Formula	Case	Method	Remark	Thermodynamic energy threshold E_thr at 0 K [eV]
gas-phase dissociative ionization e⁻ + ZnEt(iPr) → Zn(iPr) + C2H5⁺ + 2 e⁻	-	PBE0-D3(BJ)//ωB97X-D3(BJ)	not checked against measurements	10.75
SnF + Br⁻ channel of DEA to gaseous SnFBr	-	B2GP-PLYP-D3(BJ)//ωB97X-D3(BJ)	not checked against measurements	0.26
gas-phase dissociative ionization e⁻ + AsEt3 → AsEt2 + C2H5⁺ + 2 e⁻	-	r2SCAN-D4//ωB97X-D3(BJ)	not checked against measurements	10.66
the gas-phase dissociative electron attachment e⁻ + Zr(SiH3)(OMe)3 → Zr(SiH3)(OMe)2 + OCH3⁻	-	r2SCAN-D4//ωB97X-D3(BJ)	not checked against measurements	3.54
the gas-phase dissociative electron attachment e⁻ + As(NMe2)2 → As(NMe2)⁻ + NMe2	-	B2GP-PLYP-D3(BJ)//ωB97X-D3(BJ)	not checked against measurements	1.57
gas-phase dissociative electron attachment e⁻ + SiCl(OMe)3 → Si(OMe)3⁻ + Cl	-	r2SCAN-D4//ωB97X-D3(BJ)	not checked against measurements	3.81
dissociative electron attachment to gas-phase VOCl yielding VO⁻ + Cl	-	r2SCAN-D4//ωB97X-D3(BJ)	not checked against measurements	3.42
GeF2Cl + Cl⁻ channel of DEA to gaseous GeF2Cl2	-	PBE0-D3(BJ)//ωB97X-D3(BJ)	not checked against measurements	0.34
the gas-phase dissociative electron attachment e⁻ + TaO(NH2) → Ta(NH2)⁻ + O	-	ωB97M-V//ωB97X-D3(BJ)	not checked against measurements; spin-contaminated	7.70
dissociative electron ionisation of an isolated CF3SO3H molecule giving neutral CF2SO2OH, F⁺ and 2 outgoing electrons	parent molecule: trifluoromethanesulfonic acid	B2GP-PLYP-D3(BJ)//ωB97X-D3(BJ)	not checked against measurements	22.49
the gas-phase dissociative ionization e⁻ + WO2Br → WO2⁺ + Br + 2 e⁻	-	ωB97M-V//ωB97X-D3(BJ)	not checked against measurements	12.95
dissociative electron ionisation of an isolated SnCl2I2 molecule giving neutral SnClI2, Cl⁺ and 2 outgoing electrons	-	CCSD(T)//ωB97X-D3(BJ)	not checked against measurements	16.36
gas-phase dissociative ionization e⁻ + HfCpF → HfCp + F⁺ + 2 e⁻	-	CCSD(T)//ωB97X-D3(BJ)	not checked against measurements; spin-contaminated	24.12
dissociative electron ionisation of an isolated CH2FCHF molecule giving neutral C2H3F, F⁺ and 2 outgoing electrons	parent molecule: 1,2-difluoroethyl radical	r2SCAN-D4//ωB97X-D3(BJ)	not checked against measurements	19.71
gas-phase dissociative electron attachment e⁻ + SiMe(NMe2)2 → SiMe(NMe2) + NMe2⁻	-	CCSD(T)//ωB97X-D3(BJ)	not checked against measurements	1.71
the gas-phase dissociative ionization e⁻ + NbO(OH)2 → NbO(OH) + OH⁺ + 2 e⁻	-	r2SCAN-D4//ωB97X-D3(BJ)	not checked against measurements	18.26
the gas-phase dissociative electron attachment e⁻ + MoO2Cl2(py) → MoO2Cl(py) + Cl⁻	py: pyridine	ωB97M-V//ωB97X-D3(BJ)	not checked against measurements	-0.42
the gas-phase dissociative ionization e⁻ + MgCpH → MgH + Cp⁺ + 2 e⁻	-	ωB97M-V//ωB97X-D3(BJ)	not checked against measurements	12.03
the gas-phase ion-pair formation e⁻ + SiHFI → SiHI⁺ + F⁻ + e⁻	-	PBE0-D3(BJ)//ωB97X-D3(BJ)	not checked against measurements	10.47
gas-phase dissociative ionization e⁻ + GaMeBr2 → GaMeBr + Br⁺ + 2 e⁻	-	B2GP-PLYP-D3(BJ)//ωB97X-D3(BJ)	not checked against measurements	15.45
gas-phase ion-pair formation e⁻ + BF3(NCMe) → BF2(NCMe)⁺ + F⁻ + e⁻	NCMe: acetonitrile	CCSD(T)//ωB97X-D3(BJ)	not checked against measurements	9.04
the gas-phase dissociative electron attachment e⁻ + Mo(O)MeCl → MoMeCl + O⁻	-	r2SCAN-D4//ωB97X-D3(BJ)	not checked against measurements	5.24
the gas-phase dissociative ionization e⁻ + ScCl3(AsH3) → ScCl2(AsH3)⁺ + Cl + 2 e⁻	-	ωB97M-V//ωB97X-D3(BJ)	not checked against measurements	11.56
the gas-phase dissociative electron attachment e⁻ + PFBr → PBr + F⁻	-	PBE0-D3(BJ)//ωB97X-D3(BJ)	not checked against measurements	1.48
gas-phase dissociative electron attachment e⁻ + SiMe3(vinyl) → SiMe2(vinyl)⁻ + CH3	-	B2GP-PLYP-D3(BJ)//ωB97X-D3(BJ)	not checked against measurements	2.85
the gas-phase dissociative ionization e⁻ + Si(NH2)(NMe2)2 → Si(NH2)(NMe2)⁺ + NMe2 + 2 e⁻	-	r2SCAN-D4//ωB97X-D3(BJ)	not checked against measurements	9.53
the gas-phase dissociative electron attachment e⁻ + WF5(NEtMe) → WF4(NEtMe)⁻ + F	-	ωB97M-V//ωB97X-D3(BJ)	not checked against measurements	2.85
gas-phase dissociative electron attachment e⁻ + AsMe3 → AsMe2 + CH3⁻	-	CCSD(T)//ωB97X-D3(BJ)	not checked against measurements	2.69
gas-phase dissociative electron attachment e⁻ + Cu(OMe) → Cu + OCH3⁻	-	PBE0-D3(BJ)//ωB97X-D3(BJ)	not checked against measurements	0.86
gas-phase dissociative ionization e⁻ + BCl2(OPh) → BCl(OPh) + Cl⁺ + 2 e⁻	-	ωB97M-V//ωB97X-D3(BJ)	not checked against measurements	18.23
dissociative electron attachment to gas-phase ScCl3(AsH3) yielding ScCl2(AsH3)⁻ + Cl	-	CCSD(T)//ωB97X-D3(BJ)	not checked against measurements; a ground state's spin is unsure	4.61
gas-phase dissociative ionization e⁻ + n-C3F7I → CF2ICF2⁺ + CF3 + 2 e⁻	parent molecule: heptafluoro-1-iodopropane	ωB97M-V//ωB97X-D3(BJ)	-	12.37